DFT results

ZnBa$_{2}$H$_{6}$ (P$\bar{3}$m1) (+2.4% biaxial strain in the (0001) plane, other dimensions held) was studied in optB88-vdW, where its calculated E$_{g}$ equals 1.53 eV. Within DFT-PBEsol, GaGeO$_{3}$ (P$\bar{3}$1m) is found to have a C13 of 68.11 GPa, a C33 of 174.6 GPa, a C44 of 38.33 GPa, an isotropic Poisson ratio (VRH) of 0.300, a v$_{L}$ (polycrystal) of 6.341 km/s and a polycrystalline shear wave velocity of 3.386 km/s. ordered SnS$_{0.5}$Te$_{0.5}$ (R$\bar{3}$m) (on the lattice of Pb2STe) was studied in DFT-PBEsol, where its lowest zone-center optical phonon frequency (negative if imaginary) equals -78.78 cm-1. Zr$_{2}$ScN$_{3}$ (P$\bar{3}$m1) was studied in DFT-PBEsol, where its volumetric mass density equals 6.444 g/cm³, its average nearest-neighbour interatomic distance equals 2.259 Å, its lattice parameter a equals 3.200 Å, its c equals 7.829 Å and its avg. NN distance at the Sc site (6 neighbors) equals 2.253 Å. Within MACE-MPA-0 (machine-learned potential), ordered Sn$_{0.4}$Ge$_{0.3}$Si$_{0.3}$ (Imm2) is found to have a cell volume per atom of 26.7 Å^3/atom. Within DFT-PBEsol, MgZn2Se3 (P-3m1) is found to have a Voigt–Reuss–Hill shear modulus of 40.49 GPa, a VRH-averaged elastic modulus E of 103.1 GPa, a C11 of 129.5 GPa, a C12 of 50.75 GPa, a C13 of 47.26 GPa and a C33 of 132.1 GPa. Lu$_{2}$CS (P6$_{3}$/mmc) was studied in DFT-PBEsol, where its ΔH$_{f}$ equals -1.37 eV/atom. GaScNa$_{2}$S$_{4}$ (I$\bar{4}$) was studied in DFT (r2SCAN), where its lowest zone-center optical phonon frequency (negative if imaginary) equals 94.15 cm-1, its average high-frequency dielectric constant equals 4.100, its long-wavelength index of refraction (isotropic average) equals 2.025 and its birefringence n$_{∥}$ − n$_{⊥}$ relative to the optic axis equals -0.004. Within DFT (r2SCAN), BaTiN2 (P4/nmm) is found to have a cell volume per atom of 16.0 Å^3/atom. Within MACE-MPA-0 (machine-learned potential), CoPdO$_{2}$ delafossite (+1.5% uniaxial strain along [1-100]) is found to have a strain energy per atom of 0.980 meV per atom and a uniaxial stress (tension positive) of 1.891 GPa. MgZnSe2 (I-42d) was studied in PBEsol+D3, where its m$_{e}$* equals 0.15 m_0. Al$_{3}$In$_{3}$N$_{5}$As (P3m1) was studied in hybrid DFT (HSE06), where its average DOS within approximately ±0.4 eV of the Fermi level equals 0.086 states/eV per atom. Within rVV10, W$_{2}$ZrSSe$_{5}$ (P3m1) is found to have a C33 of 51.51 GPa, a C44 of 16.61 GPa and an isotropic Poisson ratio (VRH) of 0.231. Mn$_{3}$VNb$_{2}$ (P4/mmm) was studied in DFT-PBEsol, where its C33 equals 467.3 GPa, its C44 equals 69.33 GPa, its isotropic Poisson ratio (VRH) equals 0.320, its v$_{L}$ (polycrystal) equals 6.669 km/s, its polycrystalline shear wave velocity equals 3.429 km/s and its Debye temperature from elastic constants equals 485.2 K. ReTiS$_{2}$Te$_{2}$ (P3m1) was studied in DFT (LDA), where its average DOS within approximately ±0.2 eV of the Fermi level equals 0.805 states/eV per atom. Nb$_{5}$TaC$_{6}$ (P$\bar{6}$) was studied in rSCAN (remark: doubtful: it includes the strain energy of another functional's geometry), where its ΔE$_{mix}$ vs. P$\bar{6}$2m TaC and P$\bar{6}$2m NbC equals -10.21 meV per atom. Within hybrid DFT (HSE06), SnCdRb$_{2}$Cl$_{6}$ (R$\bar{3}$) is found to have a calculated E$_{g}$ of 2.98 eV. Within PET-MAD-S 1.6 (machine-learned potential), Zn$_{2}$BN$_{2}$Cl (C2/c) is found to have an incompressibility of 94 GPa. Within r2SCAN+D3(BJ), Ta3Sb (Pm-3n) is found to have an average DOS within approximately ±0.2 eV of the Fermi level of 0.366 states/eV per atom. Within PET-OMat-S (machine-learned potential), ZnIr$_{3}$ (I4/mmm) is found to have an incompressibility of 265 GPa. Within DFT (r2SCAN), Mg$_{3}$CaSe$_{4}$ (Cm) (-2.4% uniaxial strain along [010]) is found to have a calculated min. direct gap of 3.228 eV. AlB2-type TiB$_{2}$ (-1.2% biaxial strain in the (10-10) plane) was studied in DFT (r2SCAN), where its c equals 3.183 Å, its volumetric mass density equals 4.616 g/cm³, its average nearest-neighbour interatomic distance equals 1.939 Å, its shortest B–X distance (X in the first shell) equals 1.733 Å, its distance from B to its farthest first-shell neighbor equals 1.750 Å and its out-of-plane strain normal to (10$\bar{1}$0) equals 0.302 %. In experiments on unstrained TiB2 (hexagonal, P6/mmm), a = 3.02, c = 3.22 Å. In experiments on unstrained TiB2 (hexagonal, hP3, P6/mmm), the density is 4.5 g/cm³. Ga2CO (R-3m) was studied in DFT (r2SCAN) (remark: without LO-TO splitting), where its highest Γ-point phonon frequency equals 640 cm-1. Within hybrid DFT (HSE06), IrNbP (P$\bar{6}$2m) is found to have a calculated E$_{g}$ of 0.00 eV.